Calculated properties

## ZnNbSc<sub>2</sub>(110) surface (space group No. 123), 4.3 Å thin film
DFT (r2SCAN) results
calculated energy band gap: 0.00 eV

## ZrAuCu (space group I4mm), (100) surface, 5.1 Å film
r²SCAN+SOC results
calculated energy band gap: 0.00 eV